First-principles data

compound & case & theory & remark & result \\
\hline
clean Cu(110) & reaction C5H14NSi* → CH2* + C4H12NSi* at a full inhibitor layer of (dimethylamino)trimethylsilane (bound by SiMe3(NMe2) → SiC5H14N* + ½ H2; 1.9 per nm²), 1.08 nm² supercell & transition-state theory on r2SCAN+rVV10 & this method missed its lab check on layers' densities and losses; faster ways of decomposing weren't searched; the product can fall back, so it assumes a further step that takes 1 s; the products may lie far above their lowest places; the saddle may be that of another motion; with estimated vibrations & log10 of the net rate per site in s⁻¹ at 150 °C, ignoring competing reactions -13.2; log10 of the net rate per site in s⁻¹ at 250 °C, ignoring competing reactions -10.7; log10 of the net rate per site in s⁻¹ at 350 °C, ignoring competing reactions -8.9; log10 of the net rate per site in s⁻¹ at 450 °C, ignoring competing reactions -7.7 \\
amorphous HfO2 with 6.7×10¹⁴ OH/cm² & reaction O-H* + HfCp(NMe2)3 → O-Hf(C5H5)(NMe2)2* + HNMe2 (HfCp(NMe2)3 = (cyclopentadienyl)tris(dimethylamido)hafnium) at a full inhibitor layer of 1-hexyne (bound by BuCCH + OH* → C6H9* + H2O; 5.0 per nm²), 1.19 nm² slab cell, gas phase at 10 Pa & transition-state theory on r2SCAN+rVV10 & not checked against measurements; from a constrained structure, not a true saddle; one patch of a glass that a learned potential made; the final products' energy is unknown; with estimated vibrations & log10 of the net rate per site in s⁻¹ at 150 °C, ignoring competing reactions -90.8; log10 of the net rate per site in s⁻¹ at 250 °C, ignoring competing reactions -74.8; log10 of the net rate per site in s⁻¹ at 350 °C, ignoring competing reactions -63.9 \\
native oxide of Co metal (wurtzite CoO(0001) model, 5.7 bridging OH groups per nm²) & reaction O-[C3H9Si]* + HfCl4 → O-HfCl3* + [C3H9Si]Cl at a full inhibitor layer of (dimethylamino)trimethylsilane (bound by SiMe3(NMe2) + H* → SiC3H9* + C2H7N; 2.8 per nm²), less one molecule per cell,, 1.40 nm² slab cell, gas phase at 10 Pa & transition-state theory on optB88-vdW//r2SCAN+rVV10 & not checked against measurements; a higher saddle may lie on the way; from a constrained structure, not a true saddle; this method nearly closes the oxide's gap; with estimated vibrations & log10 of the net rate per site in s⁻¹ at 150 °C, ignoring competing reactions -14.0; log10 of the net rate per site in s⁻¹ at 250 °C, ignoring competing reactions -8.8; log10 of the net rate per site in s⁻¹ at 350 °C, ignoring competing reactions -5.3 \\
Si0.5Ge0.5(100)-(2×1), with one H on each dimer atom & reaction Si-H* + B2H6 → Si-B2H5* + H2, 1.22 nm² cell, gas at 10 Pa & transition-state theory on rev-vdW-DF2//r2SCAN+rVV10 & this method missed its lab check on sticking probabilities; an approximate top, which may be no true saddle; one random arrangement of the alloy; with estimated vibrations & log10 of the net rate per site in s⁻¹ at 150 °C, ignoring competing reactions -15.0; log10 of the net rate per site in s⁻¹ at 250 °C, ignoring competing reactions -11.8; log10 of the net rate per site in s⁻¹ at 350 °C, ignoring competing reactions -9.5; log10 of the net rate per site in s⁻¹ at 450 °C, ignoring competing reactions -7.8 \\
clean Ru(0001) & reaction Ru(tmm)(CO)3 → Ru(tmm)(CO)2* + CO* (Ru(tmm)(CO)3 = tricarbonyl(trimethylenemethane)ruthenium) at a full inhibitor layer of 1-hexene (bound by BuCHCH2 → C6H11* + ½ H2; 4.4 per nm²), less one molecule per cell,, 1.57 nm² slab cell, gas phase at 10 Pa & transition-state theory on rev-vdW-DF2//r2SCAN+rVV10 & not checked against measurements; from a constrained structure, not a true saddle; other bonds change too; the inhibitors move aside, over an unknown barrier; the top may be a constrained point on the way into the layer; the top may be too high; with estimated vibrations & log10 of the net rate per site in s⁻¹ at 150 °C, ignoring competing reactions -13.7; log10 of the net rate per site in s⁻¹ at 250 °C, ignoring competing reactions -11.3; log10 of the net rate per site in s⁻¹ at 350 °C, ignoring competing reactions -9.6 \\
amorphous MoO3 with 4.1 OH per nm² (a model of molybdenum's native oxide) & reaction O-H* + Hf(MeCp)2Me2 → O-Hf(MeCp)Me2* + MeCpH (Hf(MeCp)2Me2 = dimethylbis(methylcyclopentadienyl)hafnium), 1.46 nm² cell, gas at 10 Pa & transition-state theory on rev-vdW-DF2//r2SCAN+rVV10 & this method missed its lab check on sticking probabilities; an upper limit; from a constrained structure, not a true saddle; one patch of a glass that a learned potential made; with estimated vibrations & log10 of the net rate per site in s⁻¹ at 150 °C, ignoring competing reactions -3.1; log10 of the net rate per site in s⁻¹ at 250 °C, ignoring competing reactions -2.8; log10 of the net rate per site in s⁻¹ at 350 °C, ignoring competing reactions -2.6; log10 of the net rate per site in s⁻¹ at 450 °C, ignoring competing reactions -2.5 \\
TiN(111) with θ(O) = 1 at the next N sites and θ(H) = 1/3 on top of the O & reaction O-H* + Ru(tmm)(CO)3 → O-Ru(CO)3(tmm·H)* (Ru(tmm)(CO)3 = tricarbonyl(trimethylenemethane)ruthenium) at a full inhibitor layer of 3-hexyne (bound by hexyne + H* → C6H11*; 3.1 per nm²), less one molecule per cell,, 1.62 nm² slab cell, gas phase at 10 Pa & transition-state theory on rev-vdW-DF2//r2SCAN+rVV10 & not checked against measurements; from a constrained structure, not a true saddle; the final products' energy is unknown; with estimated vibrations & log10 of the net rate per site in s⁻¹ at 150 °C, ignoring competing reactions -35.5; log10 of the net rate per site in s⁻¹ at 250 °C, ignoring competing reactions -28.8; log10 of the net rate per site in s⁻¹ at 350 °C, ignoring competing reactions -24.2 \\
clean Mo(110) & reaction C2H5* → C2H4 + H* at a full inhibitor layer of iodoethane (bound by EtI → C2H5* + I*; 2.6 per nm²), 1.54 nm² supercell & transition-state theory on r2SCAN+rVV10 & this method missed its lab check on layers' densities and losses; the loss may only thin the layer & log10 of the net rate per site in s⁻¹ at 150 °C, ignoring competing reactions 3.1; log10 of the net rate per site in s⁻¹ at 250 °C, ignoring competing reactions 5.8; log10 of the net rate per site in s⁻¹ at 350 °C, ignoring competing reactions 7.6; log10 of the net rate per site in s⁻¹ at 450 °C, ignoring competing reactions 8.9 \\
clean W(110) & reaction WF6 → WF5* + F*, 1.13 nm² slab cell, gas phase at 10 Pa & transition-state theory on optB88-vdW//r2SCAN+rVV10 & r2SCAN+rVV10 missed its lab check on sticking probabilities; a lower, reacted state exists & log10 of the net rate per site in s⁻¹ at 150 °C, ignoring competing reactions 4.2; log10 of the net rate per site in s⁻¹ at 250 °C, ignoring competing reactions 4.1; log10 of the net rate per site in s⁻¹ at 350 °C, ignoring competing reactions 4.1; log10 of the net rate per site in s⁻¹ at 450 °C, ignoring competing reactions 4.1 \\
amorphous Si3N4 with surface densities of 4.3 NH2 and 4.3 NH per nm² & reaction N-H* + Rh(acac)3 → N-Rh(acac)2* + Hacac (Rh(acac)3 = tris(acetylacetonato)rhodium), 2.33 nm² slab cell, gas phase at 10 Pa & transition-state theory on rev-vdW-DF2//r2SCAN+rVV10 & this method missed its lab check on sticking probabilities; a lower path may exist; its edge-sharing tetrahedra may be unusually reactive; one patch of a glass that a learned potential made; the slab has a lower form & log10 of the net rate per site in s⁻¹ at 150 °C, ignoring competing reactions -11.7; log10 of the net rate per site in s⁻¹ at 250 °C, ignoring competing reactions -10.1; log10 of the net rate per site in s⁻¹ at 350 °C, ignoring competing reactions -9.0; log10 of the net rate per site in s⁻¹ at 450 °C, ignoring competing reactions -8.1 \\
amorphous SiO2 with 4.1×10¹⁴ OH/cm² & reaction O-[C3H9Si]* + GaMe3 → O-GaMe2* + [C3H9Si]Me (GaMe3 = trimethylgallium) at a full inhibitor layer of (dimethylamino)trimethylsilane (bound by SiMe3(NMe2) + H* → SiC3H9* + C2H7N; 2.8 per nm²), 1.45 nm² slab cell, gas phase at 10 Pa & transition-state theory on HSE06-D3(BJ)//r2SCAN+rVV10 & not checked against measurements; one patch of a glass that a learned potential made; the slab has a lower form; with estimated vibrations & log10 of the net rate per site in s⁻¹ at 150 °C, ignoring competing reactions -24.5; log10 of the net rate per site in s⁻¹ at 250 °C, ignoring competing reactions -20.4; log10 of the net rate per site in s⁻¹ at 350 °C, ignoring competing reactions -17.6 \\
bare Co(0001) & reaction [C5H14NSi]* + CoCp(CO)2 → C5H5* + [C5H14NSi]Co(CO)2* (CoCp(CO)2 = dicarbonyl(cyclopentadienyl)cobalt) at a full inhibitor layer of (dimethylamino)trimethylsilane (bound by SiMe3(NMe2) → SiC5H14N* + ½ H2; 2.0 per nm²), less one molecule per cell,, 1.47 nm² cell, gas at 10 Pa & transition-state theory on r2SCAN+rVV10 & not checked against measurements; from a constrained structure, not a true saddle; with estimated vibrations & log10 of the net rate per site in s⁻¹ at 150 °C, ignoring competing reactions -17.2; log10 of the net rate per site in s⁻¹ at 250 °C, ignoring competing reactions -11.4; log10 of the net rate per site in s⁻¹ at 350 °C, ignoring competing reactions -7.5 \\